formula, space group, system, theory, remark, ⁸⁹Y Fermi contact coupling a_iso [MHz], anisotropic ⁸⁹Y hyperfine parameter b (A∥ = a + 2b) [MHz]
cubic Y2O3, Ia-3, "Ge on Y's site next to Zr on Y's site, charge +1, spin 1/2, on the Y site with 6 O at a mean 2.28 Å and the Y site with 6 O at a mean 2.28 Å, about C1 symmetry, nucleus: Y with 6 O at 2.22 to 2.37 Å, 3.81 Å from the atom with the most spin", HSE06, this charge is never the stable one; the isotropic part lacks core polarization, -7.38, -0.64